Calculated properties

At the r2SCAN level, rubidium tetraborate (Rb2B4O7) (P-1, triclinic) shows a bulk modulus B of 49 GPa.
At the r2SCAN level, Y3ScMg4 (P4/mmm) shows a bulk modulus B of 46 GPa.
At the r2SCAN level, Mg3HgO4 (Pmn21) shows a bulk modulus B of 117 GPa.
According to r2SCAN, CaPdF6 (P-31c, trigonal) has a bulk modulus B of 26 GPa.
According to r2SCAN, LaFeBN (P4/nmm) has a bulk modulus B of 141 GPa.
According to r2SCAN, Y2Ir4GaGe3 (P-4m2, tetragonal) has a bulk modulus B of 173 GPa.
At the r2SCAN level, PdAuSnSb (P3m1, trigonal) shows a bulk modulus B of 100 GPa.
According to r2SCAN, Fe3Al5 (P4/mmm) has a bulk modulus B of 125 GPa.
According to r2SCAN+rVV10, BiCuP2Se6 (R-3, rhombohedral) has a bulk modulus B of 28 GPa.
At the r2SCAN level, PtSnTe (P213, cubic) shows a bulk modulus B of 107 GPa.
According to r2SCAN, Ba2Fe2Ge2N (C2/m, monoclinic) has a bulk modulus B of 49 GPa.
According to r2SCAN, Zr2PtSi2 (C2/m, monoclinic) has a bulk modulus B of 170 GPa.
According to r2SCAN, Li2NpN2 (P-3m1, trigonal) has a bulk modulus B of 122 GPa.
In experiments on CoO (Fm-3m), the bulk modulus is 190.5 GPa (298 K). At the r2SCAN+U level, zinc-blende cobalt(II) oxide (F-43m, cubic) shows a bulk modulus B of 144 GPa.
According to r2SCAN, Sr2Pd4CuP3 (P-4m2, tetragonal) has a bulk modulus B of 108 GPa.
According to r2SCAN, CaMg3SiN4 (I41/a, tetragonal) has a bulk modulus B of 129 GPa.